Calculations on TaAu6Ni2 [C2/m] with DFT-PBEsol yield a volume of 15.6 Å³ per atom. With DFT-r2SCAN, we obtain for Rb2CuNiCl6 [P-3m1] (+2% biaxial strain in the (0001) plane) a strain normal to the (0001) plane of -0.518 %. With PBEsol+DMFT, we obtain for Ba2MnS4 [Fmmm] (remark: not the ground state) a largest lasting moment of a d shell in the paramagnet of 3.501 μB and a largest instantaneous moment of a d shell of 3.699 μB. Calculations on CuAuInAlTe4 [I-4] (+0.8% (110) biaxial strain) with HISS yield a calculated band gap of 1.11 eV. Calculations on Ni4Al5 [P-1] with DFT-HSE06 yield a density of states within about 0.2 eV of the Fermi level of 0.225 states/eV per atom. Calculations on RhNiTi2Al4 [Imm2] with DFT-PBEsol yield a volume of 14.2 Å³ per atom. With HSE06+D3(BJ), we obtain for VS3 [Cmcm] (remark: not the ground state; doubtful: a missing or small moment may come from starting with too little spin, or none) a density of states within about 0.2 eV of the Fermi level of 0.274 states/eV per atom. With DFT-r2SCAN, we obtain for Mg4Sb2S [I4/mmm] a calculated smallest direct gap of 0.902 eV. Calculations on Sr2Ni2GeSi [P4mm] with DFT-PBEsol yield a reflectance at 589 nm of 51.17 %, a refractive index at 589 nm of 1.612, an extinction coefficient at 589 nm of 2.526, a refractive index at 193 nm of 1.467 and an extinction coefficient at 193 nm of 1.384. Calculations on CaCdOS [P63mc] with DFT-PBEsol yield an energy of formation of -1.74 eV per atom. With DFT-r2SCAN, we obtain for NiAgCu5 [R3m] (-1% (0001) biaxial strain) a volume of 12.1 Å³ per atom. Calculations on Hf3VMoC5 [Cm] with PET-OMat-S (machine-learned potential) yield a volume of 11.4 Å³ per atom. Calculations on Cu3ScAl2Se6 [C2] with r2SCAN0 yield a calculated smallest direct gap of 3.420 eV. Calculations on CdZn3O4 [P-4m2] (-2.25% biaxial strain in the (001) plane, other dimensions held) with DFT-HSE06 yield a mean distance to the nearest neighbour of 1.986 Å, a shortest distance from O to its first shell of neighbours of 1.961 Å and a longest distance from O to its first shell of neighbours of 2.159 Å. Calculations on CoNi2In3 [P4/mmm] with DFT-r2SCAN yield an elastic constant C13 of 101.9 GPa, an elastic constant C33 of 179.1 GPa, an elastic constant C44 of 72.47 GPa, a largest spin moment on one atom of 1.307 μB, a Poisson's ratio (Hill average) of 0.320 and a longitudinal speed of sound in a polycrystal of 4.539 km/s. With DFT-PBEsol, we obtain for ErLi2Au3 [P4/mmm] (remark: not the ground state; doubtful: a reported test of magnetic order or of stability may not show what is said of it) a net moment of 0.40 μB per atom. With DFT-r2SCAN, we obtain for Ag2CdSiS3Te [P1] an energy relative to the Cm order of -6.995 meV/atom. Calculations on HfWMn4 [F-43m] (+3% [111] uniaxial strain) with PBEsol+DMFT yield a largest lasting moment of a d shell in the paramagnet of 0.803 μB, a largest instantaneous moment of a d shell of 2.167 μB and a mass enhancement of the quasiparticles of 1.655. Calculations on CaMnSb2 [P4/nmm] with DFT-r2SCAN yield an energy of formation of -0.70 eV per atom. With DFT (LDA), we obtain for MnIr3Al2 [P-3m1] (parallel spins) a net moment of 0.67 μB per atom. Calculations on Cu2ZnSiTe4 [Ama2] with DFT-r2SCAN yield a median energy of the optical transitions of 3.633 eV and an energy relative to the I-42m order of 3.580 meV/atom. Calculations on Nb2Rh2InSb [I-42d] with DFT-r2SCAN yield a bulk modulus of 167 GPa. Calculations on NiAuAgSn2 [P3m1] (constrained to the PdAuAgSn2 lattice) with DFT-r2SCAN yield a calculated band gap of 0.00 eV. With DFT-r2SCAN, we obtain for W5Te8 [C2/m] (+0.75% uniaxial strain along [001]) a calculated band gap of 0.00 eV.